crystal, system, functional, remark, XPS chemical shift of Ga 2p3/2 from the substrate component [eV], "Ga 2p3/2 XPS shift due to initial-state effects, measured from the substrate's own peak [eV]", final-state contribution to the Ga 2p3/2 core-level shift relative to the substrate peak [eV]
amorphous InGaZnO₄ surface at a coverage of 6.9 OH per nm², "surface Ga atom (bonded to 3 O, and to O of the adsorbate; 1.1 Å below the adsorbate-free surface's top heavy atom) beside the adsorbed product of the step O-GaMe2* + H2O → O-GaMe(OH)* + CH4 (earlier: GaMe3 binds at O-H and loses Me as CH4), coverage 0.86 × 10¹⁴ cm⁻²", r2SCAN ΔSCF on r2SCAN+rVV10 geometries, "its lab check passed, but had no case like this; one small patch, and a learned potential made the glass; the surface is metastable, as it has a lower form; the product may have lower forms", 0.81, 0.32, 0.49